Q: What does PBEsol give for KAgBrI [R3m] (at 1.5 GPa)?
A: The electron band mass is 0.26 m₀.

Task: estimate the PBE result for an atomically thin sheet of HfTiS4 (remark: doubtful).
Answer: electron band mass 0.42 m₀

Q: What does PBEsol give for Cs2PbSe3 [C2/m] (remark: doubtful)?
A: The electron band mass is 0.33 m₀.

Task: estimate the PBEsol result for RbThCuS3 [Cmcm].
Answer: electron band mass 0.96 m₀

Q: What does TPSS give for Zn4S2SeTe [Pmm2] (-3% biaxial strain in the (010) plane, other dimensions held)?
A: The electron band mass is 0.15 m₀.

Q: What does PBEsol give for VCoSi [F-43m]?
A: The electron band mass is 0.34 m₀.

Task: estimate the PBE result for Sr2HgB2O6 [R-3m] (-1% biaxial strain in the (0001) plane).
Answer: electron band mass 0.36 m₀

Q: What does LDA give for SrHgPBr [Pmm2] (remark: doubtful: the gap is so narrow that the bands may be inverted)?
A: The electron band mass is 0.27 m₀.

Q: What does r2SCAN give for 15R-SiC (-1% biaxial strain in the (0001) plane)?
A: The electron band mass is 0.35 m₀.
In experiments on unstrained SiC (15R, R3m), the electron mass is 1 m_e.

Q: What does PBEsol give for Hf2ZrTiSe8 [I-4] (remark: doubtful: the gap is so narrow that the bands may be inverted)?
A: The electron band mass is 1.12 m₀.

Q: What does GFN1-xTB (tight binding) give for Ge5Si9 [Cm] (remark: doubtful)?
A: The electron band mass is 0.35 m₀.

Task: estimate the vdW-DF-C09 result for Sn2GeSiO8 [Pmmm] (+0.8% uniaxial strain along [100]).
Answer: electron band mass 0.18 m₀

Task: estimate the vdW-DF-cx result for KLaHf2O6 [Amm2].
Answer: electron band mass 0.61 m₀

Q: What does PBE give for GaAl3N4 [Pm]?
A: The electron band mass is 0.27 m₀.

Q: What does PBE give for CsRbSnF6 [P-3m1] (P-3m1 order with 100% unlike pairs)?
A: The electron band mass is 0.67 m₀.

Q: What does PBEsol give for Pb2ZrTiO6 [R3m] (-3% uniaxial strain along [0001], other dimensions held) (remark: doubtful)?
A: The electron band mass is 1.09 m₀.

Task: estimate the PBE result for chalcopyrite MgSiN2 (-0.5% uniaxial strain along [001]).
Answer: electron band mass 0.43 m₀

Task: estimate the WC result for ZnGeCS [Pmm2] (remark: doubtful: the gap is so narrow that the bands may be inverted).
Answer: electron band mass 0.26 m₀

Task: estimate the optB88-vdW result for double perovskite Cs2CuBiCl6 [Fm-3m].
Answer: electron band mass 0.38 m₀

Task: estimate the r²SCAN+D3(BJ) result for Ga6P2As3Sb [Cm].
Answer: electron band mass 0.09 m₀

Task: estimate the mBJ result for AlB4N5 [Cm].
Answer: electron band mass 1.04 m₀

Task: estimate the r2SCAN result for Ga3AlO6 [R3] (+0.8% biaxial strain in the (0001) plane).
Answer: electron band mass 0.29 m₀

Q: What does r2SCAN give for Ga2AlBN4 [P3m1]?
A: The electron band mass is 0.31 m₀.

Task: estimate the PBEsol result for BaSrHf2O6 [P4/mmm] (+2.4% uniaxial strain along [110]).
Answer: electron band mass 0.47 m₀